Simulation summary

cubic V(100)/cubic NaBr(100) was studied in r2SCAN+rVV10 (remark: this method failed a lab check: work of separation), where its work of interfacial separation equals 0.432 J/m².
Fd-3m Si(110) on P-31m SrSb2O6(11-20), fit 2 was studied in r2SCAN+rVV10, where its work of interfacial separation equals 2.75 J/m², its d_min (film–substrate) equals 1.67 Å and its dipole-induced potential shift at the interface equals 0.503 eV.
Within r2SCAN+rVV10, trigonal CaCd2Sb2(10-11)/cubic AlSb(110) is found to have a work of interfacial separation of 0.425 J/m², a d_min (film–substrate) of 2.58 Å and a dipole-induced potential shift at the interface of -0.852 eV.
Within r2SCAN+rVV10, monoclinic TaSb2(10-1)/cubic ZrRh3(111) is found to have a work of interfacial separation of 2.61 J/m², a d_min (film–substrate) of 2.50 Å and a contact potential difference V_CPD of 0.361 eV.
tetragonal SrGa4(101)/rhombohedral RbErO2(0001) was studied in r2SCAN+rVV10 (remark: this method failed a lab check: work of separation), where its work of interfacial separation equals 0.432 J/m².
cubic Ca3SnO(100)/HfO2(100) (Pca21) was studied in r2SCAN+rVV10, where its work of interfacial separation equals 1.34 J/m², its d_min (film–substrate) equals 2.02 Å and its dipole-induced potential shift at the interface equals -1.19 eV.
triclinic Te3SeO8(001)/cubic Ge(110) was studied in r2SCAN+rVV10, where its work of interfacial separation equals 0.224 J/m², its d_min (film–substrate) equals 2.01 Å and its dipole-induced potential shift at the interface equals -1.16 eV.
Within r2SCAN+rVV10, cubic YZn(110)/cubic TiN(100) is found to have a work of interfacial separation of 1.96 J/m², a d_min (film–substrate) of 2.21 Å and a contact potential difference V_CPD of 0.911 eV.